Calculated properties

- Ti3HfCu2 (P4/mmm): r2SCAN magnetic moment 0.23 Bohr magnetons per atom
- Si3GeO8 (No. 148): rev-vdW-DF2 calculated band-gap energy 2.71 eV
- MgCN2 (R-3m), +0.75% shear strain between [11-20] and [1-100]: LDA ⟨ε_∞⟩ 3.363, isotropically averaged refractive index n(λ → ∞) 1.834
- strontium magnesium indium germanide (SrMg2InGe) (No. 107): r2SCAN c-axis resistivity–mean free path product 59.16 10⁻¹⁶ Ω m²
- strontium lead fluoride (SrPbF6) (No. 149): PBEsol min. optical phonon freq. at Γ (imag. as negative) 54.83 cm-1, ⟨ε_∞⟩ 2.228, isotropically averaged refractive index n(λ → ∞) 1.493, Δn (n_e − n_o) 0.032
- tin lead germanide (SnPb3Ge8) (No. 8): MACE-MPA-0 (machine-learned potential) average volume per atom 28.3 Å^3/atom
- cesium potassium gold phosphide (CsKAuP) (No. 40), in the RbKAuP lattice: r2SCAN min. optical phonon freq. at Γ (imag. as negative) 47.08 cm-1
- Bi2InSbTe6 (No. 8): vdW-DF3-opt1 calculated band-gap energy 0.27 eV